First-principles data

Calculations on the etch step (*O)3Si(CF3) + H2O(g) → (*O)3Si(OH) + CHF3(g) (H2O replacing CF3) on α-cristobalite SiO2(101) with 4.9 single silanols per nm² (1.63 nm² cell) with r2SCAN+rVV10 yield an energy of the highest occupied state of the initial slab, referenced to vacuum of -8.40 eV, a position of the slab's lowest empty level prior to reaction, with the vacuum level set to zero of -1.65 eV and an out-of-plane dipole change per cell at the transition state (relative to the surface before reaction, positive outwards) of -0.04 e Å. With r2SCAN, we obtain for an O atom (bonded to 1 Ga and 3 Zn; 3.63 Å from the defect) at an O vacancy (charge +2; the missing O was bonded to 1 Ga and 2 Zn; nearest metals Zn at 2.2 Å, Ga at 2.3 Å, Zn at 2.5 Å, Zn at 3.1 Å and Ga at 3.7 Å) in a-InGaZnO4 at a low density of 5.53 g/cm³ (remark: such values missed their lab check; a learned potential made the glass) a C_Q(¹⁷O) of 1.91 MHz and a η_Q of 0.38. Calculations on the conversion of adsorbed CCHCHO and adsorbed oxygen into adsorbed CCHCO and adsorbed OH on Cu(111) with r2SCAN+rVV10//rev-vdW-DF2 (remark: not checked against measurements) yield a ΔE_r (each adsorbed species calculated separately) of 0.32 eV. With HSE06 ΔSCF on r2SCAN+rVV10 geometries, we obtain for a Si atom (in C3H9Si; bonded to 3 C, and to O of the surface) of the adsorbed product of the step O-H* + SiMe3(NMe2) → O-SiMe3* + HNMe2 on (110)-oriented GaAs whose outermost Ga atoms each carry one OH and whose outermost As atoms each carry one H (coverage 0.74 per nm²) (remark: not checked against measurements; the surface is metastable, as it has a lower form; the product may have lower forms) a Si 2p3/2 core-level shift (CLS) referenced to Si with one N and 3 C neighbors in the free SiMe3(NMe2) molecule of -0.76 eV. Calculations on ZrCl4 precursor or reactant on a fluorinated α-Al2O3(0001) surface with 15.3 bridging fluorine atoms per nm² (coverage 0.73 per nm², intact) with RPA+rSE@PBEsol//r2SCAN+rVV10 (remark: not checked against measurements) yield a ΔE_ads (negative means binding) of -0.31 eV. Calculations on an O atom (in C8H10O2Ru; bonded to C; one of 2 alike) of the adsorbed product of the step Ru(dmbd)(CO)3 → Ru(dmbd)(CO)2* + CO (dmbd = 2,3-dimethylbutadiene) on Si3N4(0001) (β phase, NH2: 6.0 nm⁻², NH: 6.0 nm⁻²) (coverage 0.67 per nm²) with r2SCAN ΔSCF on r2SCAN+rVV10 geometries (remark: not checked against measurements; the product may have lower forms) yield a core-level O 1s binding-energy shift (relative to O bonded to C in gaseous Ru(dmbd)(CO)3) of -2.60 eV, an initial-state part of the O 1s shift (relative to O bonded to C in gaseous Ru(dmbd)(CO)3) of -1.64 eV and a final-state (screening) part of the O 1s shift (relative to O bonded to C in gaseous Ru(dmbd)(CO)3) of -0.96 eV. With transition-state theory on optB88-vdW//r2SCAN+rVV10, we obtain for triethylaluminium adsorbed on a full inhibitor layer of (dimethylamino)trimethylsilane (bound by SiMe3(NMe2) → SiC5H14N* + ½ H2; 2.0 per nm²), less one molecule per cell, on bare Mo(110) slab (1.54 nm² cell, gas at 10 Pa) (remark: not checked against measurements; with estimated vibrations) a log₁₀ of the equilibrium fractional surface coverage of the undissociated molecule at 250 °C, reactions excluded of 0.0. With r2SCAN+rVV10, we obtain for a t-HfO2 (101) slab in vacuum (P42/nmc, 5 cation layers) (indexed on a 3.6 × 3.6 × 5.2 Å cell, with 2 H2O taken up on each face per 45 Å² cell) (remark: not checked against measurements; it may have no barrier to the lower form; only metastable) an effective coordination number in cation layer 1 from the surface, averaged over both faces of 6.3, an effective coordination number in cation layer 2 from the surface, averaged over both faces of 6.5 and an effective coordination number in cation layer 3 from the surface, averaged over both faces of 6.7.